In in place of one Ti atom 0.8 Å below the Si/Ti-terminated TiSi(210) surface (axes b < c < a, In relaxes off the site) was studied in r²SCAN+rVV10 on rescaled rev-vdW-DF2 geometries (remark: the same calculation in rev-vdW-DF2 missed its lab check on pure metals), where its reaction energy of In-for-Ti substitution by InH₃ gas, with 3/2 H₂(g) and solid Ti as by-products equals 0.23 eV and its segregation energy ΔE_seg referenced to a like site 5.1 Å beneath the surface (negative values favour this site) equals -1.93 eV.
Pd_Ta in a-Ir₄₅Ta₅₅ (mean over sites) was studied in r2SCAN (remark: not checked against measurements; a learned potential made the glass; only 2 sites gave a value), where its substitutional formation energy referenced to bulk Pd and bulk Ta equals 0.24 eV.
Within r2SCAN, K_Ta in a-TaC (mean over sites) (remark: not checked against measurements; a learned potential made the glass) is found to have a substitutional formation energy referenced to bulk K and bulk Ta of 4.42 eV.
Within r²SCAN+rVV10 on rescaled rev-vdW-DF2 geometries, Zr_Ta in TaSi₂(101̄2) (Si-terminated, site depth 0.8 Å) (remark: the same calculation in rev-vdW-DF2 missed its lab check on pure metals) is found to have a formation energy of substitutional Zr on the Ta site (referenced to the elemental solids) of -0.44 eV and a segregation energy ΔE_seg referenced to a like site 4.2 Å beneath the surface (negative values favour this site) of -0.45 eV.
Within r²SCAN+rVV10 on rescaled rev-vdW-DF2 geometries, substitutional Zr at the Si site 5.1 Å below the Si/Ti-terminated Ti₅Si₃(0001) surface (remark: the same calculation in rev-vdW-DF2 missed its lab check on pure metals; the slab may have a lower magnetic state) is found to have a formation energy of substitutional Zr on the Si site (referenced to the elemental solids) of 4.18 eV.
Within rev-vdW-DF2, ferromagnetic Ni(100) with one Ni atom at a depth of 5.2 Å replaced by Zn (remark: this method missed its lab check on pure metals) is found to have an E_f(Zn_Ni) vs. solid Zn and FM bulk Ni of -0.45 eV.
In in place of one N atom in the top plane of the TiN(100) surface (In relaxes off the site) was studied in r²SCAN+rVV10 on rescaled rev-vdW-DF2 geometries (remark: the same calculation in rev-vdW-DF2 missed its lab check on pure metals; run without spin, though it may be magnetic), where its substitution energy of In for N, In from gaseous InH₃ minus 3/2 H₂, N returned to gaseous NH₃ minus 3/2 H₂ equals 0.57 eV.
Within RPBE on r²SCAN geometries, B_Ti in a-TiB₂ (mean over sites) (remark: not checked against measurements; a learned potential made the glass) is found to have a substitutional formation energy referenced to bulk B and bulk Ti of 3.43 eV.